Computed values

Formula, Space group, System, Method, Computed energy band gap [eV], measured
Sn4PbSe5, #139, -, LDA (VWN), 0.00, -
W4S5Se3, Pm, "+3% biaxial strain in the (001) plane, other dimensions held", GW (G₀W₀@PBE), 0.97, -
wurtzite ZnS, P63mc, -, GGA-PBE, 2.28, band gap = 3.89 eV (2H)
TaLaCa2N4, #119, -, AM05, 0.00, -
SnGe2S2O4, #1, -, HSE06@PBE, 2.94, -
wurtzite zinc oxide, #186, uniaxial strain ∥ [1-100]: +1.6%, GW (G₀W₀@PBE), 1.85, unstrained ZnO (P63mc): band gap = 3.2 eV (bulk)
CdS (cadmium sulfide), #154, using the HgS cell parameters, HSE06@PBE, 1.20, unstrained CdS (hexagonal (greenockite)): band gap = 2.42 eV (direct)
GeTe (germanium telluride), #186, -, GW (G₀W₀@PBE), 0.63, "GeTe (amorphous): optical gap = 0.7 eV (298 K, Tauc gap)"
CuZnAlBi2, Pmmm, -, GGA-PBE, 0.00, -
cubic BaZrO3, Pm-3m, +1.6% uniaxial strain along [111], GW (G₀W₀@LDA), 4.82, "unstrained BaZrO3 (cubic perovskite, Pm-3m): band gap = 5.3 eV"
MgSrI4, #166, -, HSE06@PBE, 2.67, -
GaTlSeTe, #187, -, RPBE+D3, 0.00, -